Calculated properties

## Mo1 N4 Zn3 in Pmn21, temperature: 900, bands: hse06, doping: 19
Boltzmann transport with scattering in proportion to the density of states (r2SCAN's bands fitted to HSE06's, with spin-orbit coupling) results
Seebeck coefficient at 900 K and an electron concentration of 10¹⁹ cm⁻³ (scattering rate proportional to the DOS): -572 uV/K
Seebeck coefficient α at nh = 10¹⁹ cm⁻³ and T = 900 K with relaxation time τ ∝ 1/DOS: 433 uV/K

## ordered In0.75Ga0.25N in Cm, temperature: 900, bands: hse06, doping: 19
Boltzmann transport with scattering in proportion to the density of states (r2SCAN's bands fitted to HSE06's, with spin-orbit coupling) results
Seebeck coefficient at 900 K and an electron concentration of 10¹⁹ cm⁻³ (scattering rate proportional to the DOS): -112 uV/K
Seebeck coefficient α at nh = 10¹⁹ cm⁻³ and T = 900 K with relaxation time τ ∝ 1/DOS: 410 uV/K

## ordered In0.75Al0.25P in P-43m, temperature: 900, bands: hse06, doping: 19
Boltzmann transport with scattering in proportion to the density of states (r2SCAN's bands fitted to HSE06's, with spin-orbit coupling) results
Seebeck coefficient at 900 K and an electron concentration of 10¹⁹ cm⁻³ (scattering rate proportional to the DOS): -150 uV/K
Seebeck coefficient α at nh = 10¹⁹ cm⁻³ and T = 900 K with relaxation time τ ∝ 1/DOS: 455 uV/K